Crystal	Case	Method	Remark	Lattice parameter a [Å]	Cell parameter along the b axis [Å]	c-axis length [Å]	Volume per f.u. [Å3]	max(abs(α − 90°), abs(β − 90°), abs(γ − 90°)) [deg]
rs-MgO (16-f.u. supercell, 2 Mg replaced with Be)	(111) epilayer with -2% biaxial strain, single SQS realization, P1 symmetry, pseudocubic lattice constants a ≤ b ≤ c	r2SCAN+rVV10	not checked against measurements	4.118	4.118	4.124	17.48	1.0